Simulation summary

monoclinic InGaAl2SeS5 in Pm / GGA-PBEsol / computed Eg: 0.84 eV
B1 strontium oxide, (001) surface plane, 15.6 Å film / GGA-PBEsol / computed Eg: 2.57 eV [experimental value: bulk SrO (Fm-3m): band gap = 5.7 eV]